Simulation summary

alpha-tellurium dioxide, Ta dopant on a Te site (TaTe) by HSE06 (remark: spin-orbit coupling matters here, and is left out; less sure for a partly filled d or f shell; the host's gap may be too narrow; this method missed its lab check) -> ε(+1/−1) − E_v 2.52 eV, E_c − ε(+1/−1) 1.68 eV
IGZO (P2/m), N interstitial (N_{i}), with its cations ordered, in its lowest form at each charge by DD-r2SCAN (remark: the supercell may bias an open shell's anisotropy; not checked against measurements) -> lowest principal value of the force dipole tensor at defect charge q = +2, Fermi level at the top of the valence band (positive when it dilates the crystal) 7.1 eV, elastic dipole P_mid (intermediate eigenvalue, positive for outward expansion of the crystal), charge +2, E_F = VBM 19.2 eV, largest principal value of the elastic dipole tensor in charge state +2 with the Fermi level at the VBM (positive for lattice expansion) 27.1 eV
pristine Ru(0001), bis(ethylcyclopentadienyl)ruthenium adsorbed on a full inhibitor layer of 1,3-dimethylimidazol-2-ylidene (bound by IMe → C5H7N2* + ½ H2; 3.8 per nm²), 1.57 nm² cell, gas at 10 Pa by transition-state theory on optB88-vdW//r2SCAN+rVV10 (remark: not checked against measurements; with estimated vibrations) -> log10 of the fractional coverage of physisorbed or chemisorbed intact molecules in equilibrium with the gas at 250 °C, not counting reactions -7.2
pristine Mo(110), inhibitor layer of CF3C2H4SH (bound by CF3C2H4SH → C3H4SF3* + ½ H2), 1.54 nm² cell by optB88-vdW//r2SCAN+rVV10 (remark: r2SCAN+rVV10 missed its lab check on layers' densities and losses; its electronic state is in doubt) -> saturation density of molecules, until sites are exhausted or further molecules bind over 1.8 eV more weakly than the first 5.9 molecules per nm²
gas-phase reaction SnMe3(vinyl) → SnHMe3 + C2H2 by ωB97M-V//PBE0-D3(BJ) (remark: not checked against measurements) -> single-step barrier height in enthalpy at 298 K 330.9 kJ/mol, ΔG‡ (298 K, 1 bar), one step 331 kJ/mol, ΔG‡ (500 K, 1 bar), one step 330 kJ/mol, ΔG‡ (700 K, 1 bar), one step 329 kJ/mol
gas-phase reaction SiMe3(NC4H8) + NH3 → SiMe3(NH2) + pyrrolidine, NC4H8: pyrrolidino by transition-state theory on CCSD(T)//PBE0-D3(BJ) (remark: not checked against measurements; the barrier from the reactants' complex may be much higher) -> log10 k_eff (s⁻¹) per molecule at 100 Pa co-reactant pressure and 200 °C -13.3, log10 k_eff (s⁻¹) per molecule at 100 Pa co-reactant pressure and 300 °C -10.6, log10 k_eff (s⁻¹) per molecule at 100 Pa co-reactant pressure and 400 °C -8.7
tailed-C7 adsorbed on Ir(211), tailed-C7: a ring of six bare carbon atoms with a seventh on it by r2SCAN+rVV10//rev-vdW-DF2 (remark: the same calculation in rev-vdW-DF2 missed its lab check) -> ΔE_form (ref. CH4(g) and H2(g)) 12.48 eV
Al3Hf (I4/mmm), O interstitial (O_{i}), D022 structure by r²SCAN (remark: another form has nearly the same energy) -> relaxation volume V_rel calculated with a supercell of 256 lattice sites 10.4 Å^3, shortest defect–Al distance 1.79 Å, net atomic charge of the O defect atom from Bader analysis -1.75 e
elementary step AlHBr2* → AlBr2* + H* at the Al/Sc-terminated (111) surface of Al3Sc by optB88-vdW//rev-vdW-DF2 (remark: the same calculation in rev-vdW-DF2 missed its lab check) -> activation energy from the adsorbed reactant 0.18 eV, E_TS relative to the gas-phase reactant -1.74 eV
ZrO2 with the monoclinic P21/c structure and 6.25% cationic substitution by Ti, clamped to the polar phase's (001) plane at -3% biaxial strain, in its own lowest orientation, one quasi-random Zr30Ti2O64 cell by LDA (remark: not checked against measurements) -> average clamped static dielectric constant 19.3, strain-clamped static relative permittivity normal to the film, longest cell axis out of plane and unique twofold axis in plane 16.1, tr(ε_∞)/3 5.48, lowest principal static κ at fixed strain 15.9, middle principal static relative permittivity at fixed strain 20.3, largest eigenvalue of the static dielectric tensor at fixed strain 21.7
clean CoSi2(111) surface with Si–Co–Si trilayer termination, Cl atom (bonded to Ti, and to Si of the surface; one of 2 alike) of intact adsorbed TiCl4, coverage 0.91 per nm² by RPBE ΔSCF on r2SCAN+rVV10 geometries (remark: its lab check passed, but had no case like this; at best metastable, as a reacted form is lower) -> Cl 2p3/2 BE (vs. E_F, one-point calibration to experiment) 198.77 eV
rhombohedral Bi2Te3 (R-3m), interstitial H by HSE06 -> minimum H–Te interatomic distance in charge state +1 1.94 Å, minimum H–Bi interatomic distance in charge state -1 1.82 Å